First-principles data

Crystal; Symmetry; Method; V/N [Å^3/atom]
Ba2Zr2Pt3O8; I4/mmm; DFT-PBEsol; 15.0